First-principles data

crystal & space group & case & functional & remark & result \\
\hline
chalcopyrite AlCuSe2 & I-42d & Ir_Al, 1 out of 10 & HSE06 & - & total magnetic moment per cell 2 Bohr magnetons; maximum atom-resolved spin moment 1.078 Bohr magnetons \\
In4Pd3Pt & R-3m & neutral Vac_In (next to 5 Pd and 3 Pt), 32-site supercell, all Δμ = 0 relative to the elemental phases & HSE06 & doubtful: it includes the strain energy of another functional's geometry & formation energy 1.65 eV \\